fluorinated rutile SnO2(110) surface with F coverage of 9.3 nm⁻², reaction SnH2* + F* + SiH4(g) → SnH3* + SiH3F(g) at a top Sn atom (originally bonded to 5 O and 1 F), surface area of 1.29 nm² per cell | HSE06-D3(BJ)//r2SCAN+rVV10 (remark: not checked against measurements; a state may be metastable; sensitive to the slab's thickness) | ligand uptake energy (negative = exothermic): 1.01 eV
bare amorphous HfO2, etch step *OH + *OH → *O + H2O(g) (H2O forming from OH and a neighbouring OH; once the site has reacted with 2 HBr), 1.19 nm² cell | rev-vdW-DF2//r2SCAN+rVV10 (remark: not checked against measurements; one patch of a glass that a learned potential made) | product desorption energy: 1.09 eV
pre-reaction complex of the gas-phase oxidative addition RhCl(PF3) + CH3CH2I → Rh(C2H5)ClI(PF3), S = 1 | PBE0-D3(BJ)//ωB97X-D3(BJ) (remark: not checked against measurements) | ΔH_298 with respect to the isolated reactants: -78.5 kJ mol⁻¹
wz-AlN:Be,Zr with 4.17% Be and 4.17% Zr as percentages of all cation sites, zero stress, one Al44Be2Zr2N48 special quasirandom structure (SQS), single-domain | LDA (remark: not checked against measurements) | elastic tensor component C11: 375 GPa | elastic tensor component C12: 144 GPa | elastic tensor component C13: 120 GPa | elastic tensor component C33: 338 GPa | elastic tensor component C44: 110 GPa
gaseous RhCp(OH2), name: aqua(cyclopentadienyl)rhodium | binary-encounter-Bethe (BEB) theory on Hartree-Fock orbitals with an ωB97M-V threshold (remark: not checked against measurements; Hartree-Fock's electronic state may differ from DFT's) | peak total electron-impact ionisation cross-section: 20.4 Å² | incident electron energy at maximum ionization cross section: 74 eV
W(110) (clean surface), reaction HfCp2Cl2 → C10H9Cl2Hf* + H* (by C-H scission; HfCp2Cl2 = dichlorobis(cyclopentadienyl)hafnium) at a full inhibitor layer of acetylacetone (enol) (bound by Hacac → C5H7O2* + ½ H2; 2.7 per nm²), A = 1.48 nm² per cell | r2SCAN+rVV10 | interatomic distance between the reacting carbon and hydrogen atoms at the transition state: 1.47 Å | interatomic distance between the reacting hydrogen and tungsten atoms at the transition state: 2.34 Å | interatomic distance between the reacting carbon and tungsten atoms at the transition state: 2.32 Å
slab of Si(001) with an otherwise unterminated 2×1 surface, band of the Si-Cl stretch of Cl bonded to Si (mixed with the motion of the slab's own bonds; one mode per cell) at the reacting site before the step Cl* + H* → HCl(g) (at the two atoms of one dimer (Si-Cl and Si-H)), in-plane cell area of 2.4 nm² | rev-vdW-DF2 (remark: not checked against measurements) | IIR per cell (E ⊥ surface): 21 km/mol
O-covered Ir(111) (0.25 ML, fcc sites, 2×2), surface Ir atom (bonded to 9 Ir, and to Cl of the adsorbate; 1.2 Å below the adsorbate-free surface's top heavy atom; one of 3 alike) beside reacted Si2Cl6 (split into Cl2Si (on Ir and O), Cl3OSi (with O from the slab, on Ir) and Cl (on Ir)), θ = 0.98 nm⁻² | r2SCAN ΔSCF on r2SCAN+rVV10 geometries (remark: its lab check passed, but had no case like this; other products may be lower) | Ir 4f7/2 BE (vs. EF, one-point calibration to experiment): 60.49 eV | ΔEB(Ir 4f7/2) relative to the substrate line: -0.32 eV | initial-state Ir 4f7/2 chemical shift referenced to the substrate signal: -0.35 eV | ΔBE_final(Ir 4f7/2) vs. substrate peak: 0.03 eV
CNH2 on N-terminated ε-TaN(10-11) | r2SCAN+rVV10//rev-vdW-DF2 (remark: the same calculation in rev-vdW-DF2 missed its lab check) | reaction energy to form it from the gases CH4, NH3 and H2: 0.54 eV
gas-phase reaction AuCl(PF3) → AuCl + PF3 | a collision-limit estimate on ωB97M-V//PBE0-D3(BJ) (remark: not checked against measurements) | log10 of the upper limit to the high-pressure-limit rate constant (s⁻¹) at 200 °C: -4.8 | log10 of the upper limit to the high-pressure-limit rate constant (s⁻¹) at 300 °C: -0.8 | log10 of the upper limit to the high-pressure-limit rate constant (s⁻¹) at 400 °C: 2.0
GaN, iridium interstitial, net magnetization 1 μB (q = 0), 0 μB (q = -1) | HSE06 (remark: such barriers missed their lab check, and real ones can be far lower) | electron capture barrier Eb (classical, CCD, initial charge state q = 0): 0.00 eV | Marcus barrier for electron capture in charge state 0: 0.00 eV | non-radiative hole-capture barrier by Marcus theory, starting from charge state -1: 1.72 eV
adlayer of MoCp on Mo/Si-terminated tetragonal MoSi2(110), in-plane cell area 1.25 nm² | rev-vdW-DF2 (remark: the surface itself rearranges) | work function of the adsorbate-covered surface at 3.2 per nm²: 3.66 eV | mean Bader charge per adsorbate at 3.2 per nm²: 0.02 e
the reaction CNH* → CN* + H* on Si-terminated CoSi2(111) | rev-vdW-DF2 (remark: not checked against measurements) | ΔEr (each adsorbed species calculated separately): 0.02 eV
[Fe(C5H5N)(H2O)5]³⁺(aq), octahedral, sextet, ligand bound by 1 ring N; ligand, in any protonation state: pyridine | ωB97M-V/SMD//B3LYP-D4 with no outer waters | E(HOMO): -10.325 eV | E_LUMO (possibly a diffuse state): -2.618 eV | gas-to-solution transfer energy (continuum solvent model): -1780.1 kJ mol⁻¹ | μ (center-of-mass origin): 15.22 D
gas-phase dissociative ionization e⁻ + GaMeBr2 → GaBr2 + CH3⁺ + 2 e⁻ | r2SCAN-D4//ωB97X-D3(BJ) (remark: not checked against measurements) | minimum energy thermochemically required for the reaction at 0 K: 13.01 eV
ZnGaInO4 in No. 10, tungsten substituting for indium, ordered-cation cell, In site, coordination number 6 (O), d_avg = 2.19 Å, M = 1 μB (q = +2), M = 2 μB (q = +1) | DD-r2SCAN + one-dimensional multiphonon theory with HSE06 coupling (remark: other routes probably dominate; such values missed their lab check badly, and real capture can be far faster) | direct MPE electron capture cross section at 300 K (initial charge +2): 2.3e-14 cm²
TiN in Fm-3m, in tension along [111], other stresses relaxed | RPBE (remark: past the first instability in r2SCAN) | tensile stress (true) at 47.5% extension: 94.2 GPa
fluorinated β-Ga2O3(010), with 11.6 F per nm², reaction Ga* + 3 F* + CH3OH(g) → Ga vacancy + GaF2(OCH3)(g) + HF(g) at a top Ga atom (originally bonded to 3 F and 2 O), 1.37 nm² cell | RPBE//r2SCAN+rVV10 (remark: r2SCAN+rVV10 missed its lab check on which materials etch; the surface is metastable, as it has a lower form) | ΔE_rxn per atom removed (overall reaction): 2.46 eV
a shorted capacitor of wurtzite Al0.86Sc0.14N (0001) between Pt(111) electrodes, 8 cation planes thick, ordered alloy with zigzag chains of the rarer cation, fcc Pt strained to fit the film, abrupt single-domain model, planes counted from the interface that the polarization points away from | r2SCAN+rVV10 (remark: not checked against measurements) | average cation Bader charge in cation layer 1: 2.32 e | average cation Bader charge in cation layer 2: 2.32 e | average cation Bader charge in cation layer 3: 2.32 e | average cation Bader charge in cation layer 4: 2.32 e | average cation Bader charge in cation layer 5: 2.32 e | average cation Bader charge in cation layer 6: 2.32 e
the reaction CH2OH* → CH2* + OH* on Si/Ti-terminated C54-TiSi2(131) (axes a < b < c) | rev-vdW-DF2 (remark: not checked against measurements) | ΔEr (each adsorbed species calculated separately): -1.59 eV
O at an interstitial site in amorphous In-Ga-Zn oxide (In:Ga:Zn = 1:1:2 at. ratio), where the defect of charge 0 is a peroxide species, each O coordinated to Ga and Zn, the first at 1.96 and 2.06 Å, the second at 1.88 and 1.93 Å, respectively | HISS (remark: a learned potential made the glass; not checked against measurements, and a related check on crystals missed; a single hole may be bound too weakly; one site in one model) | effective correlation energy U_eff: -0.90 eV
Ni_6 on one layer of hexagonal BN (h-BN), lowest-energy geometry found, no chemical reaction with the support | PBEsol (remark: the same calculation in r2SCAN+rVV10 missed its lab check; the program warned about an electronic state; a cluster changed between flat and heaped in this method; the flat form isn't level) | binding energy per atom relative to isolated adatoms (positive = bound): 1.73 eV | detachment energy of one atom to an isolated adatom: 2.23 eV | energy per atom relative to the bulk metal: 2.20 eV | Eb/n relative to isolated gas-phase atoms (positive = bound): 3.25 eV | energy to split into supported clusters of 4 and 2 atoms: 2.88 eV | energy to split into supported clusters of 3 and 3 atoms: 3.14 eV
Ge, erbium substitutional | r²SCAN | Bader charge of the Er atom in charge state +1: 1.53 e | Bader charge of the Er atom in charge state -1: 1.61 e
Cl/IrAl(110) adlayer system with atomic Cl on the mixed Al/Ir termination, in-plane cell area 1.02 nm² | rev-vdW-DF2 (remark: not checked against measurements; the surface itself rearranges) | average formation energy per adsorbate with respect to Cl2 gas, 9.8 adsorbates/nm²: -1.68 eV
cleavage of fluorine from surface-bound SiF2I2, with SiFI2 and F both staying adsorbed, on tetragonal WSi2(112) terminated by silicon | rev-vdW-DF2 (remark: not checked against measurements; the surface itself rearranges) | ΔEr (each adsorbed species calculated separately): -1.44 eV
organosilicate glass (SiCOH) with two methyl groups to three Si (modelled as Si27C18O45H54), reaction Si-CH3 + HF → Si-F + CH4 of one molecule with one Si-CH3 bond, lowest found in a search over such bonds | PBE0-D3(BJ) on r2SCAN+rVV10 geometries (remark: barely checked against measurements; the glass is a bond-switching model; probably about 0.2 eV too low, to judge by coupled cluster on molecules) | energy of the transition state with respect to the separated reactants (free molecule and glass): 1.45 eV
amorphous Cu50Ta50, spin polarization off, neighbour list from summed covalent radii with a 0.45 Å margin | r²SCAN (remark: a learned potential made the glass) | average number of Cu neighbors around Cu: 5.39 | average CN of Ta around Cu: 6.03 | average CN of Cu around Ta: 6.03 | average number of Ta neighbors around Ta: 8.28
clean alpha-Al2O3 (0001), ordered monolayer of the phosphonic acid C12H11O3P (R-PO(OH)2 → RPO3H* + H*, R = biphenyl-4-yl, H* on a surface anion), areal density 2.56 nm⁻², 1-molecule supercell | r2SCAN+rVV10 on rev-vdW-DF2 geometries (remark: this kind of calculation missed its lab check; such changes were mostly too negative; protons moved, so the layer isn't quite the equation's product; includes a rearrangement of the surface) | coating-induced vacuum level shift without band bending: -0.58 eV
Gd,F-codoped t-Hf0.5Zr0.5O2 (P42/nmc) with 6.25% Gd on the cation sublattice and 3.12% F on the anion sublattice, unstressed, disorder represented by a single Hf15Zr15Gd2O62F2 quasirandom cell | HSE06 on r2SCAN+rVV10 geometries (remark: not checked against measurements; 4f levels left out) | highest occupied level relative to that of the polar Pca2_1 phase, aligned at the anions: -0.13 eV | CBO with respect to the polar Pca21 phase, aligned at the anions: 0.08 eV
amorphous 1:3:6 indium-gallium-zinc oxide, O atom (bonded to 1 In, 1 Ga and 2 Zn; 2.76 Å from the defect) at an O vacancy holding one H (charge +1; as H on metal; the missing O was bonded to 1 In, 1 Ga and 2 Zn; nearest metals Ga at 1.9 Å, Zn at 2.0 Å, Zn at 2.4 Å, In at 2.8 Å and Zn at 3.6 Å) | r²SCAN (remark: not checked against measurements; a learned potential made the glass; without the cell's charged background, about 0.2 eV higher per unit of positive charge; with the core hole its sign may differ) | O 1s XPS binding energy shift (initial-state approximation) referenced to the mean of all O sites in the defect-free film: 0.33 eV | initial-state chemical shift of the O 1s XPS binding energy from the same atom's defect-free value: 0.32 eV
gas-phase conversion of MoCl5 to Mo(SiH3)Cl4 via silylation by Si2H6 with release of SiH3Cl | ωB97M-V on a saddle from the learned potential OrbMol-v2 (remark: not checked against measurements; DFT didn't confirm this saddle) | electronic energy of the doublet transition state relative to the separated reactants: 57.6 kJ mol⁻¹
a free-standing (110) film of 4 cation layers cut from α-PbO2-type (Pbcn) TiO2, indexed on a 4.5 × 5.5 × 4.9 Å cell, bare | r2SCAN+rVV10 (remark: this method missed its lab check) | relative change in interlayer spacing from the bulk value for cation layers 1 and 2 (layer 1 at the surface, mean of the two faces): -0.8 % | relative change in interlayer spacing from the bulk value for cation layers 2 and 3 (layer 1 at the surface, mean of the two faces): -1.2 %